Simulation summary

rev-vdW-DF2 run on adsorbed H atom on Si-terminated tetragonal WSi2(112) in the presence of preadsorbed Cl (4.8 atoms nm⁻²), A = 1.24 nm² finished: nearest surface W distance from adsorbate H = 1.74 Å